Computed values

ferroelectric o-phase (Pca21) Hf0.5Zr0.5O2 (111) layer between two grounded Ru (0001) contacts, 6 cation planes thick, ordered alloy, hcp Ru strained to fit the film, abrupt single-domain model, polarization counted from cubic fluorite, with Nb in place of the metal of the electrode's first plane at its top interface, polarized toward the top interface, planes counted from the interface that the polarization points away from / r2SCAN+rVV10 (remark: not checked against measurements; the film became distorted at an interface) / out-of-plane polar displacement of cations relative to anions in cation layer 1: 0.12 Å / out-of-plane polar displacement of cations relative to anions in cation layer 2: 0.15 Å / out-of-plane polar displacement of cations relative to anions in cation layer 3: 0.14 Å / out-of-plane polar displacement of cations relative to anions in cation layer 4: 0.14 Å / out-of-plane polar displacement of cations relative to anions in cation layer 5: 0.14 Å / out-of-plane polar displacement of cations relative to anions in cation layer 6: 0.09 Å